Computed values

Y2PtSi, (001) film, about 7 Å thick (on the ordered crystal's own axes) | HSEsol+SOC | E_vac − EF: 2.6 eV
SrMoF6 [Fm-3m], (110) surface, 9.2 Å film | GGA-PBEsol | E_vac − EF: 4.3 eV
Hf3S4Te2 [C2/m], sheet, 2 layers | r2SCAN+D3(BJ) | E_vac − EF: 5.1 eV
YbZnSn (10-10) surface [P6_3mc, No. 186], 8.0 Å film | r²SCAN | E_vac − EF: 4.4 eV
Sc2Ni6Si (0001) surface [P-3m1, No. 164], 21.2 Å film | HSE | E_vac − EF: 4.4 eV
CaYPt4In2 [P-6m2], (11-20) surface, 11.3 Å film | GGA-PBEsol | E_vac − EF: 4.0 eV
FePt2, (10-10) thin film, about 13 Å thick | HSE | E_vac − EF: 4.9 eV
Cu4Al (10-11) surface [P-3m1, No. 164], 9.0 Å film | r²SCAN | E_vac − EF: 4.5 eV
Sc2SbSe [P-6m2], (11-20) surface, 7.9 Å film | GGA-PBEsol | E_vac − EF: 4.0 eV
Pt3In8Ga (111) surface [Pm-3m, No. 221], 3.7 Å film | rev-vdW-DF2 | E_vac − EF: 4.3 eV
full-Heusler NbNi2Sn (110) surface, 13.0 Å film | HSE12s | E_vac − EF: 4.6 eV
Pd2CuSn4 [R-3m], (0001) surface, 9.0 Å film | HSEsol | E_vac − EF: 4.2 eV
ScZr4Cu (110) surface [P4/mmm, No. 123], 8.9 Å film | HSE | E_vac − EF: 3.5 eV
Ti2ZrMoSe8 [C2/m], sheet, 2 layers | HSE | E_vac − EF: 5.7 eV
NbWO4 (110) surface [I4_1md, No. 109], 4.9 Å film | HSE | E_vac − EF: 5.0 eV
Mg6Rh2Pd [P-3m1], (0001) surface, 16.9 Å film | DFT-LDA | E_vac − EF: 3.3 eV
NbMo6 (0001) surface [R-3m, No. 166], 12.7 Å film | GGA-PBEsol | E_vac − EF: 4.1 eV
CaCoSb2, (101) film, about 8 Å thick (on the ordered crystal's own axes) | HSE (remark: doubtful) | E_vac − EF: 4.5 eV
Hf4CN [I41md], (100) surface, 11.3 Å film | BEEF-vdW | E_vac − EF: 3.7 eV
WMoAl2 (110) surface [P4mm, No. 99], 11.4 Å film | r2SCAN+rVV10 | E_vac − EF: 4.7 eV
Ba2Ag (10-10) surface [P-3m1, No. 164], 12.3 Å film | r2SCAN+SOC | E_vac − EF: 2.3 eV
NbV4Pt5 [P4/mmm], (101) surface, 10.7 Å film | HSE | E_vac − EF: 4.4 eV
HfVGa, (100) thin film, about 9 Å thick (on the ordered crystal's own axes) | r²SCAN | E_vac − EF: 4.0 eV
Ta3V2C5 (100) surface [C2/m, No. 12], 8.9 Å film | r2SCAN+SOC | E_vac − EF: 4.2 eV